Computed values

## Ni₁₆Cr₆Si₇ G phase
r2SCAN meta-GGA results
energy of the cheapest swap of two unlike atoms: 1.37 eV

## Ca₃Si₂P₄ (space group P2₁/c, No. 14), Ca-site K
a hydrogen-like model (on r2SCAN's band mass) results
remark: a hydrogen-like estimate
defect's deepest level, from the nearer band edge: 0.05 eV
dopant acceptor level above the valence-band top: 0.05 eV

## Zn5TeSe4 (space group R3m)
r2SCAN+rVV10 results
binding energy of a hydrogen-like donor: 18.9 meV
orbital radius of a hydrogen-like donor: 39.4 Å
static permittivity that screens a point charge: 9.7

## strontium vanadium nitride Sr₂VN₃ (space group C2/c, No. 15), (010) surface
r2SCAN meta-GGA results
surface energy: 0.72 J/m²

## hexagonal WC (space group P-6m2)
r2SCAN+rVV10 results
density: 15.69 g/cm³
energy above competing phases: -190 meV/atom
cohesive energy: 8.26 eV/atom
states at Fermi level: 0.14 per eV per atom
experimental value: density 15.63 g/cm³ (given as specific gravity), cohesive energy 8.31 eV per atom (hexagonal, atomization energy from thermochemical data at 298 K)

## ThGeO4 (space group I41/a)
TASK results
calculated band gap: 5.70 eV

## LiMnC₂O₆(011̄) slab (space group P1̄, No. 2)
r2SCAN+rVV10 results
remark: about 1.4 eV less on a face of like energy
semilocal electron affinity: 5.50 eV
semilocal ionisation energy: 6.73 eV

## Ca2BiO2(PO4) (space group Cmc21)
DD-r2SCANH with spin-orbit coupling results
excess of the least direct gap over the band gap by DD-r2SCANH: 0.00 eV